| Formula | Space group | Case | Theory | Remark | Result |
|---|---|---|---|---|---|
| tetragonal RhLaGe₃ | I4mm, No. 107 | - | r2SCAN+rVV10 | - | density of states within about 0.2 eV of the Fermi level 0.297 states/eV per atom |
| rhombohedral In₂NSb | R3m, No. 160 | (112̄0) slab, 5.8 Å film | r2SCAN meta-GGA | - | density of states within about 0.2 eV of the Fermi level 0.171 states/eV per atom |
| FeCo | Cmmm | (010) surface, 8.1 Å film | DFT (PBE) | doubtful | density of states within about 0.2 eV of the Fermi level 0.966 states/eV per atom |
| orthorhombic NiPtSi₂ | Pmc2₁, No. 26 | (010) slab, 11.6 Å film | DFT (PBEsol) | - | density of states within about 0.2 eV of the Fermi level 0.486 states/eV per atom |
| ordered Zr₀.₅Ti₀.₅Si | - | thin (100)-oriented layer, about 7 Å thick (on the ordered crystal's own axes), with Ta for the outermost Ti | DFT (PBE) | - | density of states within about 0.2 eV of the Fermi level 0.650 states/eV per atom |
| HfZrSe2Te2 | P2/m | sheet, 2 layers | PBE+D3(BJ) | - | density of states within about 0.2 eV of the Fermi level 0.199 states/eV per atom |
| tetragonal Ni₂HfSi₂ | I4/mmm, No. 139 | - | DFT (PBE) | - | density of states within about 0.2 eV of the Fermi level 0.514 states/eV per atom |
| δ-hafnium nitride | - | (001) slab, 4.5 Å film | r2SCAN+D3(BJ)-ATM | - | density of states within about 0.2 eV of the Fermi level 0.450 states/eV per atom |
| VW2Si6 | Fmmm | (001) surface, 20.4 Å film | WC | - | density of states within about 0.2 eV of the Fermi level 0.454 states/eV per atom |
| CsCl-type nickel monoaluminide | - | (110) slab, 8.2 Å film | DFT (PBE) | - | density of states within about 0.2 eV of the Fermi level 0.538 states/eV per atom |
| rocksalt indium nitride | - | (110) slab, 6.6 Å film | r2SCAN meta-GGA | - | density of states within about 0.2 eV of the Fermi level 0.161 states/eV per atom |
| L12 FeNi₃ | - | (111) slab, 6.0 Å film | DFT (PBEsol) | - | density of states within about 0.2 eV of the Fermi level 0.913 states/eV per atom; spin polarisation near the Fermi level -65.82 %; largest spin moment on one atom 2.952 μB |
| hexagonal Re₂Hf | P6₃/mmc, No. 194 | (101̄0) slab, 13.6 Å film | optB88-vdW | - | density of states within about 0.2 eV of the Fermi level 0.764 states/eV per atom |
| FeTi2S4 | C2/m | - | AM05 | - | density of states within about 0.2 eV of the Fermi level 0.549 states/eV per atom |
| hexagonal InTiZrN | P6̄m2, No. 187 | (112̄0) slab, 8.0 Å film | DFT (PBE) | - | density of states within about 0.2 eV of the Fermi level 0.611 states/eV per atom |
| body-centered tetragonal indium | - | (001) slab, 4.3 Å film | DFT (PBE) | doubtful | density of states within about 0.2 eV of the Fermi level 0.738 states/eV per atom |
| hexagonal niobium phosphide | P6̄m2, No. 187 | (112̄0) slab, 10.0 Å film | DFT-LDA | - | density of states within about 0.2 eV of the Fermi level 0.595 states/eV per atom |
| Fe4Co | C2/m | (100) surface, 17.1 Å film | DFT (PBEsol) | doubtful | density of states within about 0.2 eV of the Fermi level 0.748 states/eV per atom |
| orthorhombic antimony telluride | Immm, No. 71 | (010) slab, 9.4 Å film | PBE+D3(BJ) | doubtful | density of states within about 0.2 eV of the Fermi level 0.421 states/eV per atom |
| cubic RuAl₂ | Fm3̄m, No. 225 | (110) slab, 12.2 Å film | DFT-LDA | - | density of states within about 0.2 eV of the Fermi level 0.430 states/eV per atom |
| YP | Fm-3m | - | DFT (PBE) | - | density of states within about 0.2 eV of the Fermi level 0.108 states/eV per atom |
| orthorhombic ordered Hf₀.₅Zr₀.₅Si₂ | Pmma, No. 51 | (100) slab, 5.5 Å film | vdW-DF-C09 | - | density of states within about 0.2 eV of the Fermi level 0.476 states/eV per atom |
| NiAs-type nickel(II) telluride | P6₃/mmc, No. 194 | (112̄0) slab, 7.9 Å film | DFT (PBE) | - | density of states within about 0.2 eV of the Fermi level 0.633 states/eV per atom |
| rhombohedral Cd₄RbAs₃ | R3̄m, No. 166 | - | DFT (PBEsol) | doubtful | density of states within about 0.2 eV of the Fermi level 0.038 states/eV per atom |